Relaxed structures from a DFT study of the gas-phase protolysis MnCp2 + HCl → MnCpCl + CpH

They can include metastable forms and fragments. Learned potentials proposed many of the starting structures.

The products' complex (10 C, 1 Cl, 11 H and 1 Mn atoms, sextet), relaxed in ωB97X-D3(BJ):
23
pbc="F F F"
Mn -0.662 -0.575 -0.067
C -0.8 -2.487 1.407
H -1.752 -2.757 1.867
C -0.316 -2.959 0.161
H -0.831 -3.653 -0.504
C 0.943 -2.342 -0.088
H 1.582 -2.515 -0.955
C 1.24 -1.494 1.018
H 2.152 -0.911 1.151
C 0.155 -1.574 1.937
H 0.086 -1.057 2.896
C -0.503 2.484 0.239
H -1.119 2.966 1.001
C 0.607 1.738 0.458
H 1.061 1.524 1.427
C 1.135 1.274 -0.849
H 2.033 0.668 -0.981
C 0.335 1.75 -1.835
H 0.46 1.581 -2.906
C -0.751 2.598 -1.238
H -1.762 2.268 -1.53
Cl -2.651 -0.176 -1.044
H -0.642 3.649 -1.566
